Calculated properties

* C40 MoSi2 (0001), 8.8 Å thick: revPBE work function Φ 4.05 eV [observed: MoSi2 (I4/mmm): work function = 4.73 eV]